Computed values

| compound | space group | system | functional | maximum long-time d-shell magnetic moment in the paramagnetic phase [μ_B] | largest instantaneous d-electron local moment [μ_B] |
|---|---|---|---|---|---|
| Ti$_4$N | Pm-3m, no. 221 | F$_\text{N}$ center, 12.5% F-doped | PBEsol+DMFT | 0.326 | 1.711 |